Computed values

Crystal; Space group; Functional; Remark; Result
Fe7(AsO4)6; P-1; r2SCAN+U; -; "O 2p electron count per atom (filled states) 5.1; VBM-referenced center of mass of the occupied O 2p partial DOS -4.22 eV"
tetragonal As5La4Zr; I4; r2SCAN+rVV10; -; "average Bader volume per La atom 22.5 Å³; average Bader volume per Zr atom 16.4 Å³; average Bader volume per As atom 33.1 Å³"
monoclinic Au4MnZn; C2/m; DFT (r2SCAN); -; "minimum Au–Zn interatomic distance 2.74 Å; minimum Mn–Au interatomic distance 2.74 Å"
orthorhombic B4FeIr4Y2; Fmmm; DFT (r2SCAN); -; "orbital-resolved DOS at EF for Y 4d (eV⁻¹ per Y atom) 0.22; orbital-resolved DOS at EF for Fe 3d (eV⁻¹ per Fe atom) 0.59; orbital-resolved DOS at EF for Ir 5d (eV⁻¹ per Ir atom) 0.10; orbital-resolved DOS at EF for B 2p (eV⁻¹ per B atom) 0.066"
CuRu2(P2O7)2; P-1; DFT (r2SCAN); -; "shear modulus G 42.8 GPa; elastic modulus (E) 108 GPa; ν 0.27; mass density 4.02 g cm⁻³; bulk modulus of elasticity 63.7 GPa; elastic anisotropy (universal index) 3.0"
tetragonal AgMg2Sc3; P4/mmm; DFT (r2SCAN); -; "minimum Sc–Ag interatomic distance 2.97 Å; minimum Sc–Mg interatomic distance 3.09 Å"
MnIn2SnBr6; P21/c; r2SCAN+U+rVV10; -; volume per atom 31.0 Å3/atom
hexagonal Ba2Ga5InSr3; P-6m2; DFT (r2SCAN); -; "abs(CQ) for In 61.3 MHz; highest In NQR frequency 10.2 MHz"
tetragonal CuMgMnRh; I-4m2; DFT (r2SCAN); -; "log-log slope of magnetic moment versus volume 0.43; bulk modulus of elasticity 122 GPa"
Y2Pt4InGa3; P-4m2; DFT (r2SCAN); -; "real relative permittivity (n² − k²) at 633 nm -5.1; imaginary relative permittivity (2nk) at 633 nm 10"
rhombohedral AgCl6Pu; R-3; r2SCAN+rVV10; -; volume per atom 26.0 Å3/atom
monoclinic Ba2CaLaS4; P2/m; r2SCAN+rVV10; -; "C_abs/V of a small sphere in water (400–700 nm) 2.2 μm²/μm³; C_abs/V of a small sphere in water (700–1350 nm) 24 μm²/μm³"
C5H5ON3; P-1; hybrid DFT (HSE06); -; theoretical Eg 3.71 eV
monoclinic Nd2Rb2Se6Zr; C2/m; hybrid DFT (HSE06); 4f levels left out; theoretical Eg 2.25 eV
monoclinic Na4GeSe4·14H2O; C2; r2SCAN+rVV10 shifted to the HSE06 gap; -; "refractive index n (λ → ∞) 1.76; ε∞ 3.10; n(589 nm) 1.81; Δn(λ → ∞) 0.017; birefringence at 589 nm 0.018; Abbe number 20"
Mg3MnTe4; P-4m2; r2SCAN+rVV10; -; magnitude of the Mn spin magnetic moment with spin-orbit coupling 4.37 Bohr magnetons